First-principles data

| Formula | Functional | Interfacial energy σ [J m⁻²] |
|---|---|---|
| CrB2/ZnTe (001) | r2SCAN | 1.76 |